Calculated properties

Within r2SCAN+rVV10 with HSE06 band edges, HoN (100) (Fm-3m) grown on LiNbO2 (0001) (P63/mmc) (remark: 4f levels left out) is found to have an E_v(HoN) - E_v(LiNbO2) of -1.01 eV and an E_c(HoN) - E_c(LiNbO2) of -2.54 eV.
the Au (110) (Fm-3m)/TlBiS2 (10-14) (R-3m) interface was studied in r2SCAN+rVV10, where its shortest interfacial contact distance equals 2.44 angstrom and its interfacial dipole energy equals 1.31 eV.
Within r2SCAN with HSE06 band edges, the Ti5Si3/GaP (001) metal-semiconductor junction (remark: this method failed a lab check: a barrier's change between two contacts on one III–V crystal; this method failed a lab check: a barrier's change between two nitrides or other such compounds on Si or Ge) is found to have an n-SBH of 1.22 eV and a p-SBH of 1.01 eV.
Within r2SCAN+rVV10, the W (110) (Im-3m)/Pb2ZrTiO6 (110) (I4mm) [perovskite (100)] interface is found to have a shortest interfacial contact distance of 2.00 angstrom and an interfacial dipole energy of 1.64 eV.
Within r2SCAN+rVV10, the Al (100) (Fm-3m)/Bi4Ge3O12 (100) (I-43d) interface (remark: this method failed a lab check: work of separation) is found to have a work of separation (WoS) of 1.85 J m⁻².
Within r2SCAN+rVV10, Fm-3m ScN(100) on P42/nmc ZrO2(001) is found to have a work of separation (WoS) of 1.85 J m⁻², a shortest interfacial contact distance of 2.05 angstrom and an interfacial dipole energy of -1.55 eV.
the ScSb (100) (Fm-3m)/CuAlO2 (10-10) (P63/mmc) interface was studied in r2SCAN+rVV10 (remark: this method failed a lab check: work of separation), where its work of separation (WoS) equals 0.567 J m⁻².
LuZr (space group P-6m2) was studied in r2SCAN, where its enthalpy of formation equals 0.06 eV/atom.
the CaPtO3 (010) (Cmcm)/MgF2 (100) (P42/mnm) interface was studied in r2SCAN+rVV10, where its work of separation (WoS) equals 1.28 J m⁻², its shortest interfacial contact distance equals 1.95 angstrom and its interfacial dipole energy equals -2.76 eV.
Within a dielectric-dependent hybrid+SOC, Sr0.5Pb0.5HfO3/PbHfO3 on PbHfO3(001) is found to have an E_v(Sr0.5Pb0.5HfO3) - E_v(PbHfO3) of 0.0252 eV, a theoretical bandgap of Sr0.5Pb0.5HfO3 of 4.30 eV and a theoretical bandgap of PbHfO3 of 3.48 eV.
Within r2SCAN+rVV10, Ca2PI (space group R-3m) is found to have a total magnetic moment per atom of 0.00 μB/atom.
Within r2SCAN+rVV10, Au (111)/K-terminated KMgF3 (001) (cubic perovskite type) is found to have an equilibrium interface separation d_eq of 3.11 angstrom.